First-principles data

* InGa3N4 in R3m: r²SCAN min. optical phonon freq. at Γ (imag. as negative) 76.17 cm-1